Computed values

r2SCAN+rVV10 run on tetragonal TiGe2O6 (space group P42/mnm) finished: density = 5.52 g/cm³, energy above competing phases = 32 meV/atom, cohesive energy = 5.69 eV/atom
r2SCAN+rVV10 run on AgCuInGaS4 (space group I-4) finished: density = 4.77 g/cm³, energy above competing phases = 6 meV/atom, cohesive energy = 3.79 eV/atom
r2SCAN run on cubic Ta8C7 (space group Fm-3m) finished: density = 14.53 g/cm³, cohesive energy = 8.43 eV/atom, states at Fermi level = 0.339 per eV per atom
r2SCAN+rVV10 run on hexagonal V6Ba10O25 (space group P-6) finished: density = 4.69 g/cm³, energy above competing phases = 39 meV/atom, cohesive energy = 6.13 eV/atom
r2SCAN run on monoclinic Ta24BeBa5O66 (space group C2) finished: density = 7.90 g/cm³, energy above competing phases = 31 meV/atom, cohesive energy = 7.23 eV/atom
r2SCAN run on tetragonal Nb2BaO3 (space group I4/mmm) finished: density = 6.89 g/cm³, cohesive energy = 6.42 eV/atom, states at Fermi level = 0.345 per eV per atom
r2SCAN run on tetragonal HgY5LaN6 (space group P4/nmm) finished: density = 6.73 g/cm³, energy above competing phases = 28 meV/atom, cohesive energy = 5.85 eV/atom, states at Fermi level = 0.09 per eV per atom
r2SCAN run on orthorhombic TaCaNa2As3 (space group Pnma) finished: density = 4.42 g/cm³, cohesive energy = 3.68 eV/atom
r2SCAN run on orthorhombic Nb3YO6 (space group Cmc21) finished: density = 5.99 g/cm³, cohesive energy = 7.02 eV/atom
r2SCAN run on Ba7Bi2V6O25 (space group P1) finished: density = 5.63 g/cm³, energy above competing phases = 52 meV/atom, cohesive energy = 5.76 eV/atom
r2SCAN run on cubic Pt16Mg7Ca6 (space group Fm-3m) finished: density = 11.03 g/cm³, cohesive energy = 4.79 eV/atom, states at Fermi level = 0.31 per eV per atom
PBEsol run on monoclinic titanium diantimonide (space group C2/m) finished: density = 7.43 g/cm³, energy above competing phases = 112 meV/atom, states at Fermi level = 0.40 per eV per atom
r2SCAN+rVV10 run on orthorhombic lead(II) sulfide (space group Cmcm) finished: density = 7.70 g/cm³, energy above competing phases = 19 meV/atom, cohesive energy = 3.74 eV/atom [lab value: PbS (Fm-3m): cohesive energy = 574.2 kJ/mol, or 2.976 eV per atom (standard enthalpy of atomisation at 298 K); PbS (cubic, Fm-3m): density = 7.5 g/cm³]
r2SCAN run on hexagonal Mo14K4N21 (space group P-6) finished: density = 6.13 g/cm³, energy above competing phases = 49 meV/atom, cohesive energy = 5.21 eV/atom, states at Fermi level = 0.32 per eV per atom
r2SCAN+rVV10 run on TbSbTe (space group P4/nmm) finished: density = 8.07 g/cm³, energy above competing phases = -83 meV/atom, states at Fermi level = 0.18 per eV per atom
r2SCAN+rVV10 run on trigonal Pt2Rh (space group P-3m1) finished: density = 18.53 g/cm³, energy above competing phases = 17 meV/atom, cohesive energy = 6.03 eV/atom, states at Fermi level = 1.27 per eV per atom
r2SCAN+D4 run on monoclinic LiB20N20 (space group P2/m) finished: density = 2.41 g/cm³, energy above competing phases = 36 meV/atom, states at Fermi level = 0.02 per eV per atom
r2SCAN run on monoclinic K7NaZn4Ge4O17 (space group P21) finished: density = 3.77 g/cm³, cohesive energy = 4.12 eV/atom
r2SCAN+rVV10 run on Rb4Na2Li2SrCa7I24 (space group P1) finished: density = 3.69 g/cm³, energy above competing phases = 30 meV/atom, cohesive energy = 3.26 eV/atom
r2SCAN run on triclinic Be4Zn2CdMgTe8 (space group P1) finished: density = 5.15 g/cm³, energy above competing phases = 26 meV/atom, cohesive energy = 2.99 eV/atom
r2SCAN run on rhombohedral praseodymium cobaltite (space group R-3c) finished: density = 7.59 g/cm³ [lab value: PrCoO3 (perovskite, Pnma): density = 7.575 g/cm³ (from unit-cell volume)]
r2SCAN run on tetragonal TlTcFe2 (space group I4/mmm) finished: density = 11.05 g/cm³, energy above competing phases = 212 meV/atom, cohesive energy = 4.21 eV/atom, states at Fermi level = 0.60 per eV per atom
r2SCAN run on monoclinic iron palladium (space group P2/m) finished: density = 9.80 g/cm³, energy above competing phases = 59 meV/atom, cohesive energy = 4.45 eV/atom, states at Fermi level = 0.63 per eV per atom
r2SCAN+U run on triclinic VAl2Li2O5 (space group P-1) finished: density = 3.90 g/cm³, energy above competing phases = 42 meV/atom
r2SCAN run on rhombohedral Sc7NiS6 (space group R-3) finished: density = 3.76 g/cm³, energy above competing phases = 8 meV/atom, cohesive energy = 5.49 eV/atom, states at Fermi level = 0.31 per eV per atom
r2SCAN run on orthorhombic Pd3ScY2 (space group Cmcm) finished: density = 7.14 g/cm³, energy above competing phases = 17 meV/atom, cohesive energy = 4.99 eV/atom, states at Fermi level = 0.70 per eV per atom
r2SCAN run on Ni2Pd4GaSi5 (space group Pmc21) finished: density = 7.49 g/cm³, energy above competing phases = 35 meV/atom, cohesive energy = 4.83 eV/atom, states at Fermi level = 0.24 per eV per atom
r2SCAN+rVV10 run on trigonal PdBa2I2 (space group P-3m1) finished: density = 4.87 g/cm³, energy above competing phases = 195 meV/atom, cohesive energy = 3.66 eV/atom
r2SCAN run on TaO(PO4) (space group Pnma) finished: density = 4.76 g/cm³, energy above competing phases = -177 meV/atom
r2SCAN+rVV10 run on rhombohedral ScNaTe2 (space group R-3m) finished: density = 4.72 g/cm³, energy above competing phases = -96 meV/atom, cohesive energy = 3.99 eV/atom
r2SCAN+U run on HfV4O6 (space group Pnma) finished: density = 6.57 g/cm³, energy above competing phases = 36 meV/atom
r2SCAN run on beta-Ba3Ge4 (space group P42/mnm) finished: density = 5.15 g/cm³, cohesive energy = 3.78 eV/atom